Computed values

AlF* on Al/Rh-terminated RhAl(110) (1.01 nm² surface supercell) was studied in rev-vdW-DF2 (remark: the surface itself rearranges; at best metastable in rev-vdW-DF2; lies above a mixture of thinner and denser layers in rev-vdW-DF2), where its work function at a coverage of 12.9 per nm² equals 4.63 eV.
Within r2SCAN+rVV10, single Ta atom on freestanding pristine monolayer TiS2 in the 1T phase (adatom at its adsorption site, supercell with 48 sheet atoms) is found to have a work function on the side with the atom of 5.15 eV.
K adatom on free-standing graphene with a divacancy (adatom at its adsorption site, supercell with 70 sheet atoms) was studied in r2SCAN+rVV10, where its work function on the side with the atom equals 3.34 eV.
Within RPBE on rescaled r2SCAN geometries, a substrate-free layer, 2.35 nm thick, parallel to the (0001) plane of Ru in P63/mmc (number of atomic layers N = 11) (remark: this method missed its lab check on elements' work functions) is found to have a work function of 4.80 eV.